DFT results

compound, case, method, Hirshfeld spin on the coordinated OH group, Hirshfeld spin on the isopropoxo ligand
gaseous CrO2(OH)(OiPr)⁻, "doublet, anion of: hydroxo(isopropoxo)dioxochromium", ωB97X-D3(BJ), 0.03, 0.04